Simulation summary

| Compound | Space group | Theory | Result |
|---|---|---|---|
| OsZrGe | P-62m | r2SCAN | CIE L* 76; CIE a* -1; colour coordinate b* -3; colour coordinate C* (CIELAB) 3 |
| CaNi4Si4 | I4/m | r2SCAN | bare conduction-electron plasma energy Ep 2.87 eV; lowest principal unscreened plasma frequency 2.61 eV; lowest plasmon energy 0.77 eV; extent of the optically clear region above the plasmon energy 0.00 eV; αs (opaque sample) 52 %; daylight transmission at 10 nm thickness 17 % |
| Ba2Si2Te5 | Pna21 | r²SCAN+rVV10 | first-neighbor distance r(Si–Si) 2.37 Å; shortest Si–Te bond length 2.50 Å; shortest Ba–Te bond length 3.49 Å |
| LaYPdSe3 | P21/m | r2SCAN | La 5d PDOS per atom integrated over occupied states 1.8; La 4f PDOS per atom integrated over occupied states 0.2; band center ε_4f − E_VBM of occupied La states -2.05 eV; Y 4d PDOS per atom integrated over occupied states 1.9; Pd 4d PDOS per atom integrated over occupied states 9.3; band center ε_4d − E_VBM of occupied Pd states -2.15 eV |